Computed values

When the band of the antisymmetric C-H stretch of CH3 bonded to C (2 modes per cell) at the reacting site after the step EtSH → SEt* + H* (EtSH dissociates at a bond to H) on Co(0001) with no preadsorbed species (supercell cross-section 0.8 nm²) is calculated with PBEsol (remark: such values missed their lab check in r2SCAN+rVV10; the product may have lower forms), the intensity-weighted ⟨ν̃_harm⟩ is 3023 cm⁻¹.
When the band of the bend of OH bonded to two Al (the highest in wavenumber of 3 such; one mode per cell) at the reacting site after the step O-H* + SiMe3(NMe2) → O-SiMe3* + HNMe2 on hydroxyl-terminated α-Al$_{2}$O$_{3}$(0001) (15.3 μ-OH/nm²) (supercell cross-section 1.4 nm²) is calculated with PBEsol (remark: such values missed their lab check in r2SCAN+rVV10; the product may have lower forms), the harmonic vibrational wavenumber ν̃ is 1081 cm⁻¹.